compound	case	method	remark	result
low-density amorphous InGaZnO₄ (5.53 g/cm³)	Ga atom (neighbours O at 1.83, 1.85 and 1.87 Å; H at 1.60 Å; nearest metal Zn at 2.89 Å; 1.6 Å from the defect) at an O vacancy holding one H (charge +1; as H on metal; the missing O was bonded to 1 In and 2 Ga; nearest metals Ga at 1.7 Å, In at 2.2 Å, Ga at 2.5 Å, Zn at 3.0 Å and Ga at 3.5 Å)	r2SCAN ΔSCF	not checked against measurements; a learned potential made the glass; without the cell's charged background, about 0.2 eV higher per unit of positive charge	core-level Ga 2p binding-energy shift (relative to its element's mean in the defect-free film) 0.10 eV
amorphous SiO2 with 4.1 Si-CH3 per nm²	band of the rock of CH3 bonded to Si (mixed with the motion of the slab's own bonds; the higher in wavenumber of 2 such; 11 modes per cell), 1.5 nm² cell	r2SCAN+rVV10	not checked against measurements; one small patch, and a learned potential made the glass; less sure, as it couples to atoms that were held	infrared intensity (per cell, field normal to the surface) 140 km/mol